H$_{2}$(ads) → 2 H(ads) on Ru(10$\bar{1}$1); RPBE//rev-vdW-DF2 (remark: not checked against measurements); reaction energy with each species adsorbed separately -0.74 eV
reaction Ir(cyclo[CCH2CH2CHCHCH2CH2CH])(MeCp)* → Ir(MeCp)* + cyclo[CCH2CH2CHCHCH2CH2CH]* on Ir(211); r²SCAN+rVV10//rev-vdW-DF2 (remark: this method puts whole depositions too far uphill); reaction energy with each species adsorbed separately -0.48 eV
pristine W(110), reaction Si2Cl6 → Si(SiCl3)Cl2* + Cl* at a full inhibitor layer of aniline (bound by aniline → C6H6N* + ½ H2; 2.0 per nm²), supercell area of 1.48 nm²; rev-vdW-DF2//r²SCAN+rVV10 (remark: not checked against measurements; other bonds change too); ΔE$_{rxn}$ (separated reactants → adsorbed products) -2.23 eV
loss of one O atom from adsorbed CH$_{3}$C(CH)O to the Mo(110) surface, leaving CH$_{3}$CCH* and O*; rev-vdW-DF2 (remark: not checked against measurements); reaction energy with each species adsorbed separately -2.28 eV
surface reaction CH$_{2}$NH(a) → CH$_{2}$N(a) + H(a) on the Si termination of TiSi(210) (unit cell axes b < c < a); RPBE//rev-vdW-DF2 (remark: not checked against measurements); reaction energy with each species adsorbed separately -0.26 eV
the reaction CH3CH2OH* → CH3CH2O* + H* on Ni(111); optB88-vdW//rev-vdW-DF2 (remark: not checked against measurements); reaction energy with each species adsorbed separately -0.61 eV
SiO$_{2}$ (amorphous), reaction Si-O + CH3OH → Si-OCH3 + H-O of one molecule with one Si-O bond, single reaction site picked for a low TS: breaking bond 1.64 Å, first shell of attacked Si 4 O, first shell of leaving O 2 Si, angle at leaving atom 128°; PBE0-D3(BJ) on r²SCAN+rVV10 geometries (remark: the same calculation in r2SCAN+rVV10 missed its lab check on reaction energies; a learned potential made the glass); net reaction energy E$_{rxn}$ (reference: molecule in vacuum and empty glass matrix, negative values favorable) -0.70 eV
HN(CH$_{3}$)$_{2}$(ads) → CH$_{3}$NHCH$_{2}$(ads) + H(ads) on Ni-terminated δ-Ni$_{2}$Si(100) (axes b < a < c); optB88-vdW//rev-vdW-DF2 (remark: not checked against measurements); reaction energy with each species adsorbed separately 0.62 eV
step in which adsorbed Si$_{2}$H$_{6}$ and adsorbed I react to give adsorbed SiH$_{3}$SiH$_{2}$ and adsorbed HI on Cu(111); optB88-vdW//rev-vdW-DF2 (remark: not checked against measurements; an adsorbate has partly split); reaction energy with each species adsorbed separately 1.48 eV
H$_{2}$O_ads + Br_ads → HBr_ads + OH_ads on Mo$_{2}$N(001) (β phase, Mo/N-terminated); optB88-vdW//rev-vdW-DF2 (remark: not checked against measurements); reaction energy with each species adsorbed separately 1.51 eV
dissociation step *CH$_{2}$NH$_{2}$ → *CH$_{2}$ + *NH$_{2}$ on the (100) facet of TiN terminated by both N and Ti; optB88-vdW//rev-vdW-DF2 (remark: not checked against measurements); reaction energy with each species adsorbed separately 0.73 eV
Si(100)-(2×1) passivated with one F per dimer atom (two per dimer), etch step (*Ge)2SiF2 + F2(g) → (*Ge)SiF3 + *GeF (F2 breaking the Si-Ge back bond; once the site has reacted with 1 F2; Ge in place of three of the site's Si neighbours), cell area 1.18 nm²; HSE06-D3(BJ)//r²SCAN+rVV10 (remark: not checked against measurements; a ligand bridges two atoms, which the equation doesn't show); reaction energy relative to the separated reactants -6.68 eV
Zr$_{2}$Al$_{2}$O$_{7}$ (amorphous), reaction Al-O + HF → Al-F + H-O of one molecule with one Al-O bond, for one 1.84 Å Al–O bond chosen for a low-energy transition state, attacked Al bonded to 5 O, leaving O bonded to 2 Al and 1 Zr at 99° and 106° to that bond; r²SCAN+rVV10 (remark: this method missed its lab check on reaction energies; a learned potential made the glass; other bonds change too; the search is unsure in glasses with a metal; the molecule falls apart with no barrier; the attacked bond doesn't fully break); net reaction energy E$_{rxn}$ (reference: molecule in vacuum and empty glass matrix, negative values favorable) -1.30 eV
H/Si(110) surface, H-covered everywhere but the reaction site, reaction Cl* + H* → HCl(g) (recombinative desorption) at two top atoms that surface each other across a trough (Si-Cl and Ge-H), surface supercell of 1.25 nm²; HSE06-D3(BJ)//r²SCAN+rVV10 (remark: not checked against measurements); ΔE$_{rxn}$ (separated products) 2.87 eV; ΔE$_{rxn}$ (adsorbed products, before desorption) 2.61 eV; energy needed to release the adsorbed product into the gas phase 0.26 eV
the reaction Al(N(CH3)2)2(Me-amd)* → Al(N(CH3)2)2* + Me-amd* on Al/Co-terminated CoAl(110), Me-amd: N,N'-dimethylacetamidinate; rev-vdW-DF2 (remark: this method puts whole depositions too far uphill); reaction energy with each species adsorbed separately -0.55 eV
CH$_{2}$CCHCC* dissociation to CHCCHCC* + H* on the RhAl(110) surface exposing both Al and Rh; r²SCAN+rVV10//rev-vdW-DF2 (remark: not checked against measurements); reaction energy with each species adsorbed separately -0.23 eV
the reaction CH3CC* → CH3C* + C* on Si-terminated Mo3Si(110); r²SCAN+rVV10//rev-vdW-DF2 (remark: not checked against measurements); reaction energy with each species adsorbed separately 0.98 eV
SiHCl$_{2}$* dissociation to SiCl$_{2}$* + H* on the Ti$_{5}$Si$_{3}$(0001) surface exposing both Si and Ti; optB88-vdW//rev-vdW-DF2 (remark: not checked against measurements; the program warned about an electronic state); reaction energy with each species adsorbed separately -0.98 eV
amorphous Zn2SiO4, reaction Si-O + HF → Si-F + H-O of one molecule with one Si-O bond, at one 1.65 Å bond picked for a low product, with the attacked Si bonded to 4 O, and the leaving O to 1 Si and 2 Zn at angles of 119° and 123° to the bond; r²SCAN on r²SCAN+rVV10 geometries (remark: the same calculation in r2SCAN+rVV10 missed its lab check on reaction energies; a learned potential made the glass; other bonds change too; the search is unsure in glasses with a metal; the molecule splits at another bond first); net reaction energy E$_{rxn}$ (reference: molecule in vacuum and empty glass matrix, negative values favorable) -0.95 eV
amorphous MoO3 with 4.1 OH per nm² (a model of molybdenum's native oxide), reaction butanal → C4H7O* + H* (by C-H scission), 1.46 nm² cell; optB88-vdW//r²SCAN+rVV10 (remark: not checked against measurements; one patch of a glass that a learned potential made); ΔE$_{rxn}$ (separated reactants → adsorbed products) -0.47 eV
the reaction HCl* → Cl* + H* on Mo/Si-terminated tetragonal MoSi2(110); rev-vdW-DF2 (remark: not checked against measurements); reaction energy with each species adsorbed separately -1.17 eV
OH-terminated amorphous HfO$_{2}$ (6.7 OH nm⁻²), reaction O-H* + HfCp2Me2 → O-Hf(C5H5)Me2* + CpH (HfCp2Me2 = bis(cyclopentadienyl)dimethylhafnium) at a full inhibitor layer of bis(dimethylamino)dimethylsilane (bound by SiMe2(NMe2)2 + H* → SiC4H12N* + C2H7N; 1.7 per nm²), less one molecule per cell,, supercell area of 1.19 nm²; rev-vdW-DF2//r²SCAN+rVV10 (remark: not checked against measurements; includes a rearrangement of the surface; one patch of a glass that a learned potential made); ΔE$_{rxn}$ (separated reactants → adsorbed products) -0.66 eV
dissociation step *Co(CH$_{2}$CHCH$_{2}$)(CO)$_{3}$ → *Co(CO)$_{3}$ + *CH$_{2}$CHCH$_{2}$ on the (100) facet of CoSi terminated by both Co and Si; optB88-vdW//rev-vdW-DF2 (remark: this method puts whole depositions too far uphill); reaction energy with each species adsorbed separately -1.68 eV
the reaction ZnCl* + H* → Zn* + HCl* on Rh(111); RPBE//rev-vdW-DF2 (remark: this method puts whole depositions too far uphill); reaction energy with each species adsorbed separately 1.57 eV